First-principles data

Q: What does r2SCAN+rVV10 give for the etch step *AlF2 + *F → AlF3(g) (the Al is an adatom, and takes F from the terrace) on RuAl(110) with 4.0 F per nm² on its terrace (1.00 nm² cell) (remark: r2SCAN+rVV10's magnetism here may be an artefact)?
A: The r(Al-F) at the TS, bond formed is 2.13 angstrom, the r‡(Ru-F), shorter of two cleaved bonds is 2.32 angstrom, the Ru-F distance at the transition state, a bond that the reaction breaks, longer of two is 3.11 angstrom, the interatomic Al-F distance in the activated complex (bond cleaved by the reaction) is 1.90 angstrom and the lower bound on the imaginary frequency of the first-order saddle point is 151 cm⁻¹.